First-principles data

[PBEsol] ThNiIn (space group P31m), Mg on the In site (MgIn), site fraction 1/9: DOS near EF (about ±0.4 eV) = 0.674 states/eV per atom
[r²SCAN+D3(BJ)] Mg6GaSb (space group Pmm2), Sn on the Sb site (SnSb), site fraction 1/4: DOS near EF (about ±0.4 eV) = 0.412 states/eV per atom